Computed values

cobalt disilicide (space group Fm-3m, #225), (Cr_i + V_Co) complex, in a hole beside the vacant site
functional: PBEsol + defect scattering theory
remark: not checked against measurements; it's magnetic in only some functionals
residual resistivity in the dilute limit: 23.7 μΩ cm per at.%